Simulation summary

transition-state theory on r2SCAN+rVV10 with rev-vdW-DF2's prefactor run on single Ga atom adsorbed on the bare Ta-terminated θ-TaN(0001) surface (remark: this method missed its lab check on barriers; the slab's magnetism may be an artefact) finished: hopping rate per path in the easiest direction at 25 °C = 6.6e+07 s⁻¹, hopping rate per path in the easiest direction at 100 °C = 5.6e+08 s⁻¹, hopping rate per path in the easiest direction at 250 °C = 6.5e+09 s⁻¹, hopping rate per path in the easiest direction at 400 °C = 2.5e+10 s⁻¹